Simulation summary

When LuYO3 (space group P3m1) (on the lattice of LaYO3) is calculated with PBEsol, the computed band gap is 3.56 eV.
When Mn2Fe2CoNi3 (space group P4mm) (+1.5% biaxial strain in the (001) plane) is calculated with PBEsol, the perpendicular strain ε⊥ along the (001) normal is -1.290 %.